Computed values

| formula | space group | theory | DD-r²SCANH Eg(min. direct) − Eg(fundamental) [eV] |
|---|---|---|---|
| HfO2 | P42/nmc | DD-r2SCANH with spin-orbit coupling | 0.07 |
| MgCo₂S₄ (magnesium cobalt sulfide) | Fd3̄m | DD-r2SCANH | 0.45 |
| ZnSn₂O₃ | Imm2 | DD-r2SCANH with spin-orbit coupling | 0.14 |
| TaO(PO₄) (tantalum oxyphosphate) | P4/n | DD-r2SCANH with spin-orbit coupling | 0.51 |
| PtGeS | Pca2₁ | DD-r2SCANH with spin-orbit coupling | 0.53 |
| GaAl₃N₄ | P4̄3m | DD-r2SCANH with spin-orbit coupling | 0.00 |
| SnW₂O₈ | P2/c | DD-r2SCANH with spin-orbit coupling | 0.07 |
| AlC₂P | Pmc2₁ | DD-r2SCANH | 0.54 |
| stannite-type CuZn₂GaS₄ | - | DD-r2SCANH with spin-orbit coupling | 0.00 |
| Cu₂Al₂Te₃Se | Fmm2 | DD-r2SCANH with spin-orbit coupling | 0.08 |
| 1T-PtS2 | P-3m1 | DD-r2SCANH with spin-orbit coupling | 0.49 |
| CdMoSeO₆ | P2₁2₁2 | DD-r2SCANH with spin-orbit coupling | 0.12 |
| MgAl₂SiP₄ | Cm | DD-r2SCANH | 0.22 |
| Ga₄SiO₈ | C2/m | DD-r2SCANH with spin-orbit coupling | 0.02 |
| CuAlSi₂P₄ | I4̄ | DD-r2SCANH with spin-orbit coupling | 0.00 |
| Be₄GeTe₅ | P3m1 | DD-r2SCANH with spin-orbit coupling | 0.42 |
| SnGe₂O₆ | P4₂/mnm | DD-r2SCANH with spin-orbit coupling | 0.00 |
| Y4GeSi3O14 | Pm | DD-r2SCANH with spin-orbit coupling | 0.07 |
| GeSi₂O₆ | P3₂ | DD-r2SCANH with spin-orbit coupling | 0.00 |
| orthorhombic LaScO3 | Pnma | DD-r2SCANH with spin-orbit coupling | 0.00 |
| CdBe₃Se₄ | Pmn2₁ | DD-r2SCANH with spin-orbit coupling | 0.00 |
| HgZn₃Te₄ | Pmn2₁ | DD-r2SCANH with spin-orbit coupling | 0.00 |
| Tl4WO5 | I4 | DD-r2SCANH with spin-orbit coupling | 0.25 |
| Al₂SiO₅ | Pmmn | DD-r2SCANH | 0.00 |